{"formula": "LaGaAl2O6", "sg": "P-1", "xc": "rMS-RPBEl", "remark": "doubtful: it includes the strain energy of another functional's geometry", "energy of mixing from LaAlO3 and GaAlO3 in the P21/m structure [meV/atom]": 15.20}